Simulation summary

With r²SCAN, we obtain for SnSi7 [No. 8] a calculated band gap of 0.3 eV.

Calculations on MgLiO2 [No. 123] (under 10 GPa pressure) with LDA yield a calculated band gap of 0.0 eV.

With GW (G0W0 from PBE), we obtain for GaY3N4 [No. 156] (under 8 GPa pressure) a calculated band gap of 1.4 eV.

Calculations on ZnMgNa2As2 [No. 115] (-2% (001) biaxial strain) with LDA yield a calculated band gap of 0.4 eV.